RPBE//r2SCAN+rVV10 run on α-AlF3(01-12) at its sixfold-coordinated site, reaction Al* + 3 F* + 3 H(Me2amd)(g) → Al vacancy + Al(Me2amd)3(g) + 3 HF(g) (Me2amd = N,N'-dimethylacetamidinate) at a top Al atom (originally bonded to 6 F), lateral cell area of 1.92 nm² (remark: r2SCAN+rVV10 missed its lab check on which materials etch) finished: total reaction energy per atom removed = 4.87 eV